Relaxed structures from a DFT study of F on Ge's site in GeSi3 (P-4m2)

They can include metastable forms and reference structures, such as a clean host or a free molecule. Learned potentials proposed many of the starting structures, and made any amorphous part.

A periodic cell (FGe11Si36, charge -2, atomic moments summing to 0.4 μB), relaxed in r2SCAN with forces of up to 0.14 eV/Å left:
48
Lattice="-3.8855 -7.7711 -5.4926 3.8855 -7.7711 5.4926 -7.7711 3.8855 5.4926" pbc="T T T"
F -3.875 -7.071 -4.572
Si -2.028 -9.759 -2.814
Si -1.899 -5.755 -2.66
Si -5.889 -5.749 -2.677
Si -5.815 -7.786 -1.459
Si -1.943 -7.809 -1.456
Si -1.942 -11.678 -1.448
Si -5.96 -3.84 -1.331
Si -1.912 -3.847 -1.337
Ge -8.026 -3.896 -0.05
Ge -3.878 -7.784 -0.026
Ge -3.921 -3.877 0.004
Ge 0.026 -3.937 0.057
Si -0.013 -1.907 1.236
Si 0.027 -9.771 1.4
Si -3.89 -9.728 1.383
Si 0.041 -5.909 1.385
Si -7.832 -5.847 1.354
Si -3.879 -5.843 1.384
Si -7.821 -1.958 1.361
Si -3.858 -1.93 1.38
Si 0.005 -13.368 1.62
Si -5.857 -9.774 2.697
Si -1.937 -9.722 2.738
Si -5.858 -5.854 2.696
Si -1.912 -5.844 2.73
Si -5.843 -1.962 2.686
Si -1.88 -1.974 2.681
Si -6.214 -11.713 4.029
Si -5.821 -7.819 4.024
Si -5.838 -3.911 4.041
Si -5.867 -0.026 4.035
Si -1.83 -7.785 4.08
Si 2.395 -7.841 4.101
Si -1.944 -3.88 4.06
Ge -3.849 -7.811 5.417
Ge 0.233 -7.795 5.41
Ge -3.898 -0.017 5.42
Ge -7.762 -7.802 5.455
Ge -7.776 -3.951 5.479
Ge -3.895 -3.928 5.464
Ge 0.007 -3.908 5.473
Si -3.893 -5.901 6.832
Si -3.899 -1.944 6.827
Si 0.01 -5.867 6.855
Si -1.958 -5.851 8.183
Si -5.786 -5.844 8.235
Si -5.787 -2.011 8.246
